Simulation summary

PS<sub>3</sub>Zn [R-3] by PBEsol+D3(BJ) -> theoretical band gap 2.29 eV; vs lab value: PS3Zn (C2/m): optical gap 3.4 eV
AlInMgO<sub>4</sub> [R3m], +2% uniaxial strain along [0001] by HSE06 -> theoretical band gap 4.22 eV
CsO<sub>4</sub>Rb<sub>2</sub>Tc [I-4] by revPBE0 -> theoretical band gap 2.95 eV
Co<sub>4</sub>NbSc [F-43m], +1% biaxial strain in the (110) plane by PBEsol+DMFT -> theoretical band gap 0.00 eV
Te<sub>2</sub>V<sub>3</sub> [I4/mmm] by HSEsol -> theoretical band gap 0.00 eV
GeMoP [P4/nmm] by HSE06 -> theoretical band gap 0.00 eV
NbO2 [P63/mmc] by optB86b-vdW -> theoretical band gap 0.00 eV; vs lab value: NbO2 (I41/a): band gap 0.88 eV
NiPdSi<sub>2</sub> [Pmn2<sub>1</sub>], on the lattice of CoNiSi2 by HSE06 -> theoretical band gap 0.00 eV
Ga3AlN3Sb [P3m1] by HSE06 -> theoretical band gap 0.00 eV
Mg<sub>5</sub>O<sub>6</sub>Zn [P-3m1], +2.25% biaxial strain in the (0001) plane, other dimensions held by HSE06 -> theoretical band gap 5.05 eV
cubic Na<sub>3</sub>Sb, +1% uniaxial strain along [001], other dimensions held by PBEsol -> theoretical band gap 0.47 eV; vs lab value: Na3Sb (hexagonal, P63/mmc): band gap 1.1 eV (n-type photocathode)
AlAs<sub>3</sub>Ga<sub>3</sub>N [Pmm2] by HSE06 -> theoretical band gap 0.00 eV
stannite Cu2ZnSiTe4 [I-42m], at 6 GPa by DD-RSH-CAM -> theoretical band gap 1.34 eV; vs lab value: Cu2ZnSiTe4 (tetragonal, I-42m) at ambient pressure: band gap 1.47 eV
Ge<sub>3</sub>Si<sub>4</sub>Sn [Cm], -3% biaxial strain in the (001) plane by SCAN+rVV10 -> theoretical band gap 0.00 eV
CaAgTeCl [R-3m] by rVV10 -> theoretical band gap 1.46 eV
C<sub>2</sub>CoY [Amm2] by SCAN -> theoretical band gap 0.00 eV
Li2MgCl4 [Cmmm] by SCAN+rVV10 -> theoretical band gap 6.78 eV
BLu<sub>2</sub> [Fm-3m] by r²SCAN -> theoretical band gap 0.00 eV
BeS [P-3m1], -3% biaxial strain in the (0001) plane by HSE06+D3 -> theoretical band gap 4.48 eV; vs lab value: unstrained BeS (F-43m): band gap 5.5 eV
wurtzite AlSb, -1.5% biaxial strain in the (0001) plane by r²SCAN -> theoretical band gap 1.32 eV; vs lab value: unstrained AlSb (F-43m): band gap 1.62 eV (300 K)
S<sub>3</sub>SeTeZn<sub>5</sub> [Imm2] by DD-RSH-CAM -> theoretical band gap 2.43 eV
B<sub>5</sub>N<sub>4</sub>Sb [I-4] by HSE06 -> theoretical band gap 3.55 eV
Hf<sub>3</sub>S<sub>2</sub>Se<sub>2</sub>Te<sub>2</sub> [P3m1], -0.75% biaxial strain in the (0001) plane by HSE06+D3(BJ) -> theoretical band gap 0.00 eV
CNTi<sub>3</sub>V [Imm2] by MS-PBEl -> theoretical band gap 0.00 eV
Hf2N2Se [P63/mmc], on the lattice of Hf2N2S by TASK -> theoretical band gap 1.38 eV
In3Ga4NAs6 [Cm] by HSE06 -> theoretical band gap 0.17 eV
K<sub>2</sub>O<sub>4</sub>PbZn [P2/m], on the lattice of K2CdPbO4 by EV93 -> theoretical band gap 1.20 eV
Ag<sub>3</sub>AlIn<sub>2</sub>Pd<sub>3</sub>Pt<sub>3</sub> [Cmm2] by HSE06 -> theoretical band gap 0.00 eV
Y4AuZn [P4/mmm] by HSE06 -> theoretical band gap 0.00 eV
BaMg<sub>3</sub>O<sub>5</sub>Sr [Imm2] by PBEsol -> theoretical band gap 1.67 eV
GeO<sub>3</sub>Ti [R-3] by HSE06 (remark: doubtful: it relaxed to a cell whose proportions differ from the given one's by over 8%) -> theoretical band gap 2.34 eV
KFe2IO6 [R3] by HSE06 -> theoretical band gap 3.68 eV